Simulation summary

a-SiO$_2$ with a surface OH coverage of 4.1 per nm², reaction O-H* + SiH(NMe2)3 → O-SiH(NMe2)2* + HNMe2 (SiH(NMe2)3 = tris(dimethylamino)silane) at a full inhibitor layer of (dimethylamino)trimethylsilane (bound by SiMe3(NMe2) + H* → SiC3H9* + C2H7N; 2.8 per nm²), 1.45 nm² periodic slab, gas held at 10 Pa
functional: transition-state theory on optB88-vdW//r²SCAN+rVV10
remark: not checked against measurements; a higher saddle may lie on the way; an unconfirmed saddle; one patch of a glass that a learned potential made; the by-product is still bonded; the slab has a lower form; with estimated vibrations
log10 of net reaction events per site per second at 150 °C, disregarding competing reactions: -20.6
log10 of net reaction events per site per second at 250 °C, disregarding competing reactions: -17.3
log10 of net reaction events per site per second at 350 °C, disregarding competing reactions: -15.1

amorphous Si3N4 with 4.3 NH2 and 4.3 NH per nm², reaction [C4H7O2]* + Mo(CO)6 → [C4H7O2]Mo(CO)5* + CO at a full inhibitor layer of butanoic acid (bound by nPrCOOH + NH2* → C4H7O2* + NH3; 4.3 per nm²), less one molecule per cell,, 1.16 nm² cell, gas at 10 Pa
functional: transition-state theory on r²SCAN+rVV10
remark: not checked against measurements; its edge-sharing tetrahedra may be unusually reactive; one patch of a glass that a learned potential made; the slab has a lower form; with estimated vibrations
log10 of net reaction events per site per second at 150 °C, disregarding competing reactions: -10.2
log10 of net reaction events per site per second at 250 °C, disregarding competing reactions: -8.3
log10 of net reaction events per site per second at 350 °C, disregarding competing reactions: -6.9